First-principles data

Task: estimate the PBEsol result for LiCuGa$_2$Se$_2$S$_2$ (space group C2) (remark: doubtful).
Answer: mean electronic relative permittivity 7.607 and long-wavelength refractive index (mean over directions) 2.758